Calculations on Sc4Ir2PtZn (space group R-3m) with r²SCAN yield a shear modulus of 58.4 GPa, a Young's modulus of 154 GPa, a Poisson ratio of 0.32, a density of 9.95 g/cm³, a hydrostatic bulk modulus of 145 GPa and a universal anisotropy index of 0.28. With r2SCAN+rVV10, we obtain for C14H12BrF3O2 (space group P21) an electrons per atom (filled shells, Br 4p) of 5.0, a band centre from the valence band top (filled shells, Br 4p) of -1.83 eV, an electrons per atom (filled shells, F 2p) of 5.3 and a band centre from the valence band top (filled shells, F 2p) of -6.01 eV. Calculations on C13H13NO2S (space group P21) with r2SCAN+rVV10 yield a shear modulus of 4.3 GPa, a Young's modulus of 11.6 GPa, a Poisson ratio of 0.34, a density of 1.45 g/cm³, a hydrostatic bulk modulus of 12.1 GPa and a universal anisotropy index of 1.8. With r²SCAN, we obtain for CaBiGaO4 (space group Cmcm) an electrons per atom (filled shells, Bi 6s) of 1.7, a band centre from the valence band top (filled shells, Bi 6s) of -8.75 eV, an electrons per atom (filled shells, Bi 6p) of 1.3, a band centre from the valence band top (filled shells, Bi 6p) of -3.90 eV, an electrons per atom (filled shells, Ga 4s) of 0.5 and a band centre from the valence band top (filled shells, Ga 4s) of -5.82 eV. With r²SCAN, we obtain for Ta2VRu (space group P4/mmm) a nearest neighbours (Ta–V) of 2.71 Å and a nearest neighbours (Ta–Ru) of 2.74 Å. With r²SCAN, we obtain for SrYPd4 (space group F-43m) a permittivity at 633 nm (ε1) of -7.2 and a permittivity at 633 nm (ε2) of 17. Calculations on Mg3CdTe4 (space group P-4m2) with r2SCAN+rVV10 yield a mean Bader charge (Mg) of 1.60 e, a mean Bader charge (Cd) of 0.62 e and a mean Bader charge (Te) of -1.36 e. Calculations on Rb3SrMg2Cl9 (space group P-3m1) with HSE yield a calculated least direct gap of 6.39 eV and a calculated band gap with spin-orbit coupling of 6.26 eV. Calculations on LiBa4U3O12 (space group Im-3m) with r2SCAN+U yield a largest spin moment within a sphere of 0.85 μB. Calculations on SrZnSbF (space group P4/nmm) with r²SCAN yield a nearest neighbours (Sr–F) of 2.51 Å and a nearest neighbours (Zn–Sb) of 2.73 Å. With HSE, we obtain for Li2VWO6 (space group P1) a calculated band gap of 2.74 eV. With r2SCAN+rVV10, we obtain for Na3PrHo2Se6 (space group C2/m) a formation energy of -1.97 eV/atom. Calculations on triclinic disilver dimolybdate with r²SCAN yield an elastic constant (C24) of -6.7 GPa, an elastic constant (C25) of -1.8 GPa, an elastic constant (C26) of -6.2 GPa, an elastic constant (C34) of -7.2 GPa, an elastic constant (C35) of -6.8 GPa and an elastic constant (C36) of -10.1 GPa. With r2SCAN+rVV10 shifted to the HSE06 gap, we obtain for C26H20N2 (space group C2) a refractive index at long wavelengths of 1.95, an electronic permittivity of 3.80, a refractive index at 589 nm of 2.11, a birefringence at long wavelengths of 0.514, a birefringence at 589 nm of 0.716 and an onset of direct absorption at 1 per μm of 2.53 eV. Calculations on Mg2Rh (space group Pnma) with r²SCAN yield a colour CIELAB (L*) of 78, a colour CIELAB (a*) of 4, a colour CIELAB (b*) of 7 and a colour CIELAB (C*) of 7. With r2SCAN+U shifted to the HSE06 gap, we obtain for SrFeO2Br (space group C2/m) a refractive index at long wavelengths of 1.90, an electronic permittivity of 3.60, a refractive index at 589 nm of 1.95, a birefringence at long wavelengths of 0.110, a birefringence at 589 nm of 0.133 and a Abbe number of 21.